Computed values

| Compound | Space group | Method | Average volume per atom [Å3/atom] |
|---|---|---|---|
| V<sub>8</sub>N | P4<sub>2</sub>/mnm | r2SCAN | 12 |